First-principles data

[TASK] tetragonal Cd1 Mg2 Sn1 Te4 in I4̄: calculated band gap = 1.84 eV
[HISS] Sn3HfSSe7 in Cm, +1% uniaxial strain along [010], other dimensions held: calculated band gap = 0.79 eV
[HSE06] rhombohedral ordered MgZr₀.₅Ti₀.₅O₃ in R3, (112̄0) biaxial strain, ε = -2.4%: calculated band gap = 5.20 eV
[r2SCAN0] orthorhombic Mg2 O4 Ti1 in Imma, (010) biaxial strain, ε = -0.8%: calculated band gap = 6.21 eV
[HSE06] hexagonal C1 Mn2 Sb1 in P6₃/mmc: calculated band gap = 0.00 eV
[r2SCAN+rVV10] trigonal Pt1 S8 Sn1 Ti2 in P3m1: calculated band gap = 0.39 eV
[PBEsol+DMFT] tetragonal Fe1 Ga5 Y1 in P4/mmm: calculated band gap = 0.00 eV
[AM05] tetragonal As1 Bi2 O8 V1 in I4̄, constrained to the Y₂VAsO₈ lattice: calculated band gap = 2.17 eV
[WC] tetragonal Sn1 Ta1 in I4/mmm, constrained to the VSn lattice: calculated band gap = 0.00 eV
[HSE06] monoclinic ordered YSc₀.₅Al₀.₅N₂ in C2/m: calculated band gap = 1.28 eV
[B1WC] 6H-Ba₄Ta₂O₉ in P6₃/m: calculated band gap = 5.55 eV
[sX-LDA] orthorhombic Ag1 Sb1 Te2 in Cmmm: calculated band gap = 0.00 eV; vs experiment: Ag1 Sb1 Te2 (Fm-3m): band gap = 0.01 eV (very narrow gap, indirect)
[HSE06] rhombohedral ordered LiLuPdSi₀.₅Ge₀.₅ in R3m: calculated band gap = 0.62 eV
[PBEsol+D3] trigonal S1 Te2 Zn3 in P3m1, +1% axial strain along [11̄00] at fixed cross-section: calculated band gap = 0.38 eV
[AM05] tetragonal Ca2 Li1 O6 Ru1 in I4/m: calculated band gap = 0.00 eV
[LDA] cubic Cu4 Ir1 Ti1 in F4̄3m, (001) biaxial strain, ε = +2.4%: calculated band gap = 0.00 eV